DFT results

With r2SCAN+rVV10, we obtain for a film of Al$_{3}$Sc(111) on HfC(001) a W$_{sep}$ of 2.11 J/m², a work of adhesion (capped at twice the metal surface energy) of 2.11 J/m², a contact angle θ of 66 ° and an equilibrium interfacial distance d$_{0}$ of 2.33 angstrom.
With r2SCAN+rVV10, we obtain for a film of HfN(100) on AlSb(110) (remark: this method failed a lab check: work of separation) a W$_{sep}$ of 1.33 J/m².
With r2SCAN+rVV10, we obtain for Tl(0001) on WB(112) (α-MoB structure) a W$_{sep}$ of 1.49 J/m², a work of adhesion (capped at twice the metal surface energy) of 0.94 J/m², a contact angle θ of 0 ° and an equilibrium interfacial distance d$_{0}$ of 2.37 angstrom.
Calculations on a film of As$_{2}$Se$_{3}$(010) on ScAlN$_{2}$(110) [wurtzite (10-10)] with r2SCAN+rVV10 yield a W$_{sep}$ of 0.79 J/m², a shortest interatomic distance across the interface of 1.83 angstrom and an interface dipole potential step ΔV of 0.80 eV.
Calculations on a film of Be(0001) on KBr(110) with r2SCAN+rVV10 (remark: this method failed a lab check: a work of adhesion's change between two substrates) yield a W$_{sep}$ of 0.27 J/m², a work of adhesion (capped at twice the metal surface energy) of 0.27 J/m² and a contact angle θ of 150 °.
With r2SCAN+rVV10, we obtain for a film of YMg(110) on LaSn$_{3}$(110) a W$_{sep}$ of 2.01 J/m², a shortest interatomic distance across the interface of 2.91 angstrom and a Φ(YMg) − Φ(LaSn$_{3}$) of -0.61 eV.
With r2SCAN+rVV10, we obtain for a film of BaMg$_{2}$As$_{2}$(0001) on Sb$_{2}$S$_{3}$(100) a W$_{sep}$ of 0.47 J/m², a shortest interatomic distance across the interface of 2.49 angstrom and an interface dipole potential step ΔV of -0.64 eV.
With r2SCAN+rVV10, we obtain for a film of AgCd$_{2}$GaS$_{4}$(010) on AgAuF$_{4}$(112) a W$_{sep}$ of 0.91 J/m², a shortest interatomic distance across the interface of 2.40 angstrom and an interface dipole potential step ΔV of -0.40 eV.
Calculations on a film of Na(110) on TiO2-terminated SrTiO$_{3}$(001) with r2SCAN+rVV10 (remark: this method failed a lab check: a work of adhesion's change between two substrates) yield a W$_{sep}$ of 1.47 J/m², a work of adhesion (capped at twice the metal surface energy) of 0.53 J/m² and a contact angle θ of 0 °.
With r2SCAN+rVV10, we obtain for a film of TaC(100) on ScTaO$_{4}$(010) (remark: this method failed a lab check: work of separation) a W$_{sep}$ of 1.13 J/m².
With r2SCAN+rVV10, we obtain for a film of hexagonal Co(10$\bar{1}$0) on K$_{2}$HgO$_{2}$(001) (remark: this method failed a lab check: work of separation) a W$_{sep}$ of 1.28 J/m².
Calculations on a film of Ca$_{3}$BiN(110) on LaYO$_{3}$(100) with r2SCAN+rVV10 yield a W$_{sep}$ of 0.79 J/m², a shortest interatomic distance across the interface of 2.23 angstrom and an interface dipole potential step ΔV of -0.17 eV.
Calculations on Bi(0001) on YTaO4(010) (M′-fergusonite structure) with r2SCAN+rVV10 (remark: this method failed a lab check: a work of adhesion's change between two substrates) yield a W$_{sep}$ of 0.35 J/m², a work of adhesion (capped at twice the metal surface energy) of 0.35 J/m² and a contact angle θ of 83 °.
With r2SCAN+rVV10, we obtain for a film of Pt$_{2}$Si(112) on CoAl$_{2}$O$_{4}$(110) (remark: this method failed a lab check: work of separation) a W$_{sep}$ of 1.35 J/m².
With r2SCAN+rVV10, we obtain for Cmcm TiSi2(010) on Pnma Cs2S(100) (remark: this method failed a lab check: work of separation) a W$_{sep}$ of 0.28 J/m².
With r2SCAN+rVV10, we obtain for a film of SrAg$_{5}$(0001) on Ag(111) a W$_{sep}$ of 2.08 J/m², a shortest interatomic distance across the interface of 2.83 angstrom and a Φ(SrAg$_{5}$) − Φ(Ag) of -0.32 eV.
With r2SCAN+rVV10, we obtain for a film of Y(0001) on Al-terminated Ti$_{2}$AlC(0001) a W$_{sep}$ of 2.66 J/m², a work of adhesion (capped at twice the metal surface energy) of 2.42 J/m², a contact angle θ of 0 ° and an equilibrium interfacial distance d$_{0}$ of 2.46 angstrom.
With r2SCAN+rVV10, we obtain for a film of SrTl(110) on BeTe(110) (remark: this method failed a lab check: work of separation) a W$_{sep}$ of 0.78 J/m².
With r2SCAN+rVV10, we obtain for a film of PdGe(111) on TiSi(001) a W$_{sep}$ of 2.85 J/m², a shortest interatomic distance across the interface of 2.35 angstrom and a Φ(PdGe) − Φ(TiSi) of 0.52 eV.
Calculations on P21/m HfS3(001) on Pnma YF3(010) with r2SCAN+rVV10 yield a W$_{sep}$ of 0.28 J/m², a shortest interatomic distance across the interface of 2.95 angstrom and an interface dipole potential step ΔV of -0.35 eV.
Calculations on a film of Ba$_{2}$ZnSb$_{2}$(110) on Ca$_{3}$BN$_{3}$(100) with r2SCAN+rVV10 yield a W$_{sep}$ of 0.77 J/m², a shortest interatomic distance across the interface of 2.59 angstrom and an interface dipole potential step ΔV of 0.73 eV.
With r2SCAN+rVV10, we obtain for a film of orthorhombic SrZrO$_{3}$(010) on tetragonal BaTiO$_{3}$(100) a W$_{sep}$ of 3.10 J/m², a shortest interatomic distance across the interface of 1.92 angstrom and an interface dipole potential step ΔV of -2.87 eV.
Calculations on a film of SrMg$_{2}$Bi$_{2}$(0001) on YOF(0001) with r2SCAN+rVV10 yield a W$_{sep}$ of 0.46 J/m², a shortest interatomic distance across the interface of 1.99 angstrom and an interface dipole potential step ΔV of 1.34 eV.
Calculations on a film of LaMg(100) on HfPdSn(100) with r2SCAN+rVV10 (remark: this method failed a lab check: work of separation) yield a W$_{sep}$ of 2.17 J/m².
Calculations on a film of Pd$_{3}$Te$_{2}$(010) on Pd(100) with r2SCAN+rVV10 yield a W$_{sep}$ of 3.11 J/m², a shortest interatomic distance across the interface of 2.64 angstrom and a Φ(Pd$_{3}$Te$_{2}$) − Φ(Pd) of -0.25 eV.
Calculations on a film of SrIn$_{2}$O$_{4}$(001) on AgInO$_{2}$(01$\bar{1}$2) with r2SCAN+rVV10 yield a W$_{sep}$ of 1.26 J/m², a shortest interatomic distance across the interface of 2.07 angstrom and an interface dipole potential step ΔV of -0.24 eV.
With r2SCAN+rVV10, we obtain for a film of TaSb$_{2}$(20$\bar{1}$) on WC(10$\bar{1}$0) a W$_{sep}$ of 2.20 J/m², a shortest interatomic distance across the interface of 2.12 angstrom and a Φ(TaSb$_{2}$) − Φ(WC) of -0.60 eV.
Calculations on a film of MgS(100) on KPrTe$_{2}$(10$\bar{1}$1) with r2SCAN+rVV10 yield a W$_{sep}$ of 0.25 J/m², a shortest interatomic distance across the interface of 3.11 angstrom and an interface dipole potential step ΔV of 0.61 eV.
Calculations on a film of W(110) on MgO(001) with r2SCAN+rVV10 (remark: this method failed a lab check: a work of adhesion's change between two substrates) yield a W$_{sep}$ of 0.89 J/m², a work of adhesion (capped at twice the metal surface energy) of 0.89 J/m² and a contact angle θ of 140 °.
Calculations on a film of Sn$_{2}$S$_{3}$(101) on SiGe(110) with r2SCAN+rVV10 yield a W$_{sep}$ of 0.49 J/m², a shortest interatomic distance across the interface of 2.36 angstrom and an interface dipole potential step ΔV of -0.80 eV.
Calculations on a film of PtSb(10$\bar{1}$0) on Al$_{2}$TiO$_{5}$(011) with r2SCAN+rVV10 (remark: this method failed a lab check: work of separation) yield a W$_{sep}$ of 0.28 J/m².
Calculations on a film of Ge(110) on TiCoSb(110) with r2SCAN+rVV10 yield a W$_{sep}$ of 2.90 J/m², a shortest interatomic distance across the interface of 2.32 angstrom and an interface dipole potential step ΔV of 0.38 eV.